First-principles data

amorphous In-Zn-O with In:Zn = 5:1, O atom (bonded to 4 In; 3.90 Å from the defect) at an O vacancy (charge +2; the missing O was bonded to 4 In; nearest metals In at 2.1 Å, In at 2.2 Å, In at 2.3 Å, In at 2.3 Å and In at 3.4 Å) by HSE06 on r2SCAN geometries (remark: such values missed their lab check; a learned potential made the glass; includes a lasting rearrangement of the glass) -> C_Q (e²qQ/h) of ¹⁷O -1.29 MHz
the gas-phase dissociative electron attachment e⁻ + MoClI → MoCl + I⁻ by r2SCAN-D4//ωB97X-D3(BJ) (remark: not checked against measurements) -> thermodynamic threshold (T = 0 K) -0.32 eV